Simulation summary

According to LDA, ReSTe (space group F4̄3m, #216) (remark: doubtful: it includes the strain energy of another functional's geometry) has an energy of formation of -0.50 eV/atom.
At the PET-OMat-S (machine-learned potential) level, Al5InP3As3 (space group Cm) shows a longitudinal speed of sound in a polycrystal of 6.032 km/s, a transverse speed of sound in a polycrystal of 3.421 km/s and an elastic Debye temperature of 398.0 K.
At the GGA-PBEsol level, magnesium at the zinc position (MgZn) (site 1 of 3) in Cd₂Zn₃O₅ (space group R3m, #160) (1 in 9) (remark: doubtful: it includes the strain energy of another functional's geometry) shows a substitution energy of -2.44 eV.
According to LDA, nickel at the cobalt position (NiCo) in fluorite-type cobalt disilicide (1 in 8) (remark: doubtful: it includes the strain energy of another functional's geometry) has a substitution energy of 0.15 eV.
At the GGA-PBEsol level, the (100) surface plane of Lu₂Al₂GeSi (space group Imm2, #44) (7.9 Å film) shows a mean distance to the nearest neighbour of 2.590 Å, a distance between the film's outermost nuclei of 6.891 Å and a shortest distance between two atoms of 2.423 Å.
At the HSE03 level, a sheet of Sn2ZnO3 (space group P21/m) (2 layers) shows an electron affinity of 3.08 eV.
At the PBE0 level, silver at the lithium position (AgLi) in rock-salt lithium chloride (space group Fm3̄m, #225) (1 in 27) shows a calculated widest gap near the Fermi level of 6.890 eV and a calculated gap between filled and empty levels of 6.890 eV. In experiments on undoped LiCl (rock-salt, Fm-3m), the band gap is 9.5 eV (approximate).
At the r²SCAN level, the (110) surface plane of aluminium nitride (AlN) (space group F4̄3m, #216) (18.5 Å film) shows a calculated band gap of 3.39 eV. Experiment gives bulk AlN (zincblende, F-43m) a band gap of 5.34 eV.
At the GGA-PBEsol level, the (112̄0) surface plane of Ga₂NAs (space group P3m1, #156) (3.6 Å film) shows a calculated smallest direct gap of 2.026 eV.
At the GGA-PBEsol level, the (110) surface plane of hawleyite (cadmium(II) sulfide) (4.2 Å film) shows a mean distance to the nearest neighbour of 2.448 Å, a distance between the film's outermost nuclei of 2.436 Å and a shortest distance between two atoms of 2.448 Å.
At the GGA-PBE level, the (112̄0) surface plane of EuGe2-type calcium disilicide (3.9 Å film) shows a work function of 4.17 eV.
At the GGA-PBEsol level, vanadium at the tantalum position in alpha-ditantalum carbide (space group P3̄m1, #164) (1 in 18) shows a density of states within about 0.4 eV of the Fermi level of 0.305 states/eV per atom.